Q: What does PBEsol on r2SCAN+rVV10 geometries give for perovskite-phase SrTiO3 with Na occupying 2 of the Sr sites and Ta occupying 2 of the Ti sites in 8 formula units (single SQS realization, lattice and atoms fully relaxed at zero pressure, Cm, axes apc ≤ bpc ≤ cpc) (remark: not checked against measurements)?
A: The mean Z*aa(Na) is 1.13 e, the mean Born effective charge Z*bb of Na is 1.16 e, the Born effective charge along c averaged over all Na ions is 1.16 e, the mean Z*aa(Sr) is 2.53 e, the mean Born effective charge Z*bb of Sr is 2.52 e and the Born effective charge along c averaged over all Sr ions is 2.52 e.